Simulation summary

HfSe2 (hafnium diselenide), 2D sheet / GGA-PBEsol / average nearest-neighbor distance 2.655 angstrom / vertical distance between the top and bottom atoms 3.141 angstrom / lattice parameter a 3.708 angstrom / average Hf-site bond length (6 nearest neighbors) 2.655 angstrom
scheelite-type zirconium germanate / GGA-PBE / arithmetic mean of the Voigt and Reuss shear moduli 84.11 GPa / VRH-averaged elastic modulus E 221.6 GPa / C11 380.5 GPa / C12 161.2 GPa / C13 123.1 GPa